Calculated properties

Compound, Case, Method, Remark, ⁷¹Ga QCC (C_Q) [MHz]
amorphous InGaZnO4 of low density (5.24 g/cm³), "Ga atom (bonded to 4 O at 1.82 to 1.89 Å) (the highest in coupling of 3 such), defect-free, quenched sample 7", HSE06 on r2SCAN geometries, such values missed their lab check; a learned potential made the glass, 35.3